bare Cu(111) slab, reaction [C2F3O2]* + HfCl4 → Cl* + [C2F3O2]HfCl3* at a full inhibitor layer of CF3COOH (bound by CF3COOH → C2O2F3* + ½ H2; 6.1 per nm²), 1.48 nm² supercell / optB88-vdW//r²SCAN+rVV10 (remark: not checked against measurements; the top may be a constrained point on the way into the layer) / ETS − E(separated reactants) 1.29 eV
Ti in place of one Ni atom 4.2 Å below the Al/Ni-terminated NiAl(110) surface / r²SCAN+rVV10 on rescaled rev-vdW-DF2 geometries (remark: the same calculation in rev-vdW-DF2 missed its lab check on pure metals) / Ti-on-Ni substitutional formation energy E_form with chemical potentials from the elemental solids (Ni ferromagnetic) 1.77 eV
nitrogen–cesium neutral-atom pair in isolation, state: lowest found, energy reference: free atoms / scalar-relativistic Hartree-Fock (remark: not checked against measurements) / energy relative to the separated atoms at R = 0.2 Å 7116.5 eV / energy relative to the separated atoms at R = 0.25 Å 4395.2 eV / energy relative to the separated atoms at R = 0.3 Å 2902.2 eV / energy relative to the separated atoms at R = 0.35 Å 2026.2 eV / energy relative to the separated atoms at R = 0.4 Å 1464.5 eV / energy relative to the separated atoms at R = 0.45 Å 1074.6 eV
monoclinic hafnium(IV) oxide, C substitutional on O, O site, CN = 3 (Hf), d_avg = 2.08 Å, M = 1 μB (q = +3), 0 μB (q = +2) / DD-r²SCAN (remark: it has rearranged away from the named sites; one charge is never the lowest (negative U); the spin is unsure; the host also self-traps holes; such barriers missed their lab check, and real ones can be far lower) / classical hole-capture energy barrier from the crossing of the configuration-coordinate curves, initial charge +2 1.04 eV / activation barrier for capture of a hole at charge +2, Marcus model 1.11 eV
the reaction SiHF2* → SiHF* + F* on Mo(321) / harmonic transition-state theory on rev-vdW-DF2 (remark: this method missed its lab check on barriers) / log10(kf/s⁻¹) at 200 °C 9.8 / log10(kf/s⁻¹) at 300 °C 10.4 / log10(kf/s⁻¹) at 400 °C 10.8 / log10 of the reverse reaction rate per site in s⁻¹ at unit coverages and 300 °C 4.1
gaseous Zn(NEt2)⁺, triplet, cation of: (diethylamido)zinc / PBE0-D3(BJ)//ωB97X-D3(BJ) (remark: the singlet is spin-contaminated, so the true gap is probably about twice this; the ion is at best metastable) / singlet–triplet splitting ΔEST (singlet minus triplet, no ZPE) 0.06 eV
unmodified cobalt (0001), ordered monolayer of the amine C8H19N (R-NH2 → RNH2*, R = octyl), grafting density 4.76 molecules/nm², 1 per simulation cell / r²SCAN+rVV10 on rev-vdW-DF2 geometries (remark: not checked against measurements; uncertain by about 0.2 μB) / spin moment of the ferromagnetic slab after coating minus that before 0.0 μB per molecule
gaseous Zr(NH2)(NMe2)2⁺, singlet, cation of: amidobis(dimethylamido)zirconium / ωB97X-D3(BJ) / shortest Zr–N bond length (central atom to ligand) 1.974 Å / longest Zr–N distance from the central atom to a ligand 2.008 Å / smallest N–Zr–N valence angle 118 deg / largest ∠N–Zr–N 122 deg
gaseous InH(NH2)2, name: diamidohydridoindium / B2GP-PLYP-D3(BJ)//ωB97X-D3(BJ) (remark: not checked against measurements) / IP_vert 8.84 eV / adiabatic IP 8.39 eV / adiabatic electron affinity Eea 0.27 eV / vertical electron detachment energy of the anion 1.08 eV
beta-gallium sesquioxide (C2/m, no. 12), H–vacancy defect pair (H_i–Va_O), charge +1, at a 3-fold site of O, Cs symmetry, local vibrational mode: the only one, mainly a stretch of Ga-H / PBEsol at r²SCAN's lattice (remark: the H fills the vacancy) / vibrational frequency in the harmonic approximation 1581 1/cm
Ru(0001) (clean surface), surface Ru atom (bonded to 9 Ru, and to Ti of the adsorbate; 0.1 Å below the adsorbate-free surface's top heavy atom) beside intact adsorbed TiCl4, coverage = 0.99/nm2 / PBEsol ΔSCF on r²SCAN+rVV10 geometries (remark: its lab check passed, but had no case like this) / ruthenium 3d5/2 electron binding energy below the Fermi level after calibration against a single experimental peak 279.53 eV / Ru 3d5/2 binding energy shift relative to the substrate peak -0.46 eV
gas-phase reaction AlMe2Cl(NCMe) → AlMe2Cl + MeCN, NCMe: acetonitrile / ωB97M-V//PBE0-D3(BJ) (remark: this method missed its lab check) / enthalpy of bond dissociation at 298 K 80.5 kJ/mol / reaction Gibbs energy, ΔrG, at T = 298 K and p = 1 bar 37 kJ/mol / reaction Gibbs energy, ΔrG, at T = 500 K and p = 1 bar 7 kJ/mol / reaction Gibbs energy, ΔrG, at T = 700 K and p = 1 bar -23 kJ/mol
amorphous SiO2 with 4.1 OH per nm², reaction O-H* + HfI4 → O-HfI3* + HI, 1.45 nm² cell / ωB97M-V//r²SCAN+rVV10 (remark: r2SCAN+rVV10 missed its lab check on barriers; one patch of a glass that a learned potential made; the adsorbed and transition states count from slightly different forms of the surface; the slab has a lower form) / reaction barrier from the adsorbed state 0.70 eV
beta-trisilicon tetranitride, Rh interstitial, total magnetization (μB): 1 for q = -2, 0 for q = -3 / HISS (remark: one charge is never the lowest (negative U); the same atoms are lower as another defect; this method missed its lab check) / triple acceptor level (3−/2−) above Ev 5.04 eV / triple acceptor level (3−/2−) below Ec 1.58 eV
SrTiO3 (perovskite, 8 f.u.) with 1 Al-for-Ti and 1 Ta-for-Ti substitutions, lowest-energy configuration found, zero stress, space group Pm / r²SCAN+rVV10 (remark: not checked against measurements) / fractional contribution of oxygen to the valence band edge 0.97 / fractional contribution of titanium to the conduction band edge 0.94
HN(CH3)2/Ni(111) adsorption system / r²SCAN+rVV10//rev-vdW-DF2 (remark: the same calculation in rev-vdW-DF2 missed its lab check) / ΔE_ads (negative for stable adsorption) -1.32 eV / formation energy w.r.t. CH4(g) + NH3(g) + H2(g) 0.79 eV